Simulation summary

vacuum-separated Hf0.5Zr0.5O2 (110) slab containing 8 cation layers and constructed from the monoclinic structure (space group P21/c), layered Hf/Zr ordering, 1 adsorbed NH3 per face, 38 Å² surface cell; one-shot HSE06 on r2SCAN+rVV10 orbitals and geometries (remark: not checked against measurements); E_surf (mean of both faces, relative to the crystal and free NH3 at 0 K) 0.90 J/m²; energy with respect to the bulk monoclinic (P21/c) phase and isolated NH3 at 0 K 269.2 meV per cation; total energy of the corresponding bulk phase relative to the bulk m-phase (P21/c) 0.1 meV per cation; adsorption energy per NH3 relative to the bare film (negative if favorable) -1.288 eV